Calculated properties

Calculations on a 2D slab of AuHS in Aem2 (3 layers) with rVV10 yield a valence band maximum below the vacuum level of 4.82 eV.
With PET-OMAD-S+D3(BJ) (machine-learned potential), we obtain for SrScAgSeTe2 in Cmcm (remark: without LO-TO splitting) an ω_max(Γ) of 229 cm^-1.
Calculations on In substituting for Cd (site 1 of 6) in Cd2SSe in Pm (1 in 12) with PET-OMat-S (machine-learned potential) yield a substitutional energy of 0.44 eV.
Calculations on Al3GaSb2As2 in Amm2 with DFT-r2SCAN yield a formation energy from the elements of -0.32 eV per atom.
Calculations on a neutral Bi-on-Cu antisite (4-fold site) in Cu7BiO12 in Im-3 (40-atom cell, from the pure elements) with DFT-PBEsol yield an E_f of -0.85 eV.
With DFT-r2SCAN, we obtain for FePt12In3 in P4/mmm an a of 3.990 Å and a unit-cell edge length c of 15.89 Å.
With DFT-r2SCAN, we obtain for a (100) film of KNa2VO4 (about 14 Å thick (on the ordered crystal's own axes)) a CBM depth below vacuum of 2.58 eV.
Calculations on Ir substituting for Co in MgLa2CoO6 in R-3 (1 in 4) with DFT-r2SCAN yield a substitutional energy of 0.83 eV.
With DFT-r2SCAN, we obtain for ScInMn2O6 in R3 an a of 5.230 Å and a unit-cell edge length c of 14.00 Å.
Calculations on selenium-site antimony (next to 3 W) in TaW3S4Se4 in Pmm2 (1 in 8) with GFN1-xTB (tight binding) yield an electronic density of states near the Fermi level (within about 0.4 eV) of 0.446 states/eV per atom.
With optB88-vdW, we obtain for CrRu3 (001) in Pmmn (4.6 Å film) a workfunction of 4.74 eV.
With PET-OMAD-S (machine-learned potential), we obtain for arsenic-site tellurium (6-fold site) in tungsten diarsenide (WAs2) in C2/m (1 in 24) a substitutional energy of 1.39 eV.
With DFT-r2SCAN, we obtain for Ta2Nb5Co6 (10-11) in R-3m (4.2 Å film) a surface energy of 2.87 J m-2.
With DFT (LDA), we obtain for Al4TeSeS2 in Cm an electron effective mass of 0.40 m₀.
With DFT-HSE06, we obtain for the neutral calcium vacancy in Sr5Ca2 in C2/m (28-atom cell) an electronic density of states near the Fermi level (within about 0.4 eV) of 1.028 states/eV per atom.
With DFT-r2SCAN, we obtain for Pt3AuZn4 (110) in P4/mmm (4.0 Å film) an average distance from each atom to its closest neighbor of 2.622 Å, a separation of the film's two opposite outermost atomic planes of 2.501 Å and a minimum nearest-neighbour distance of 2.595 Å.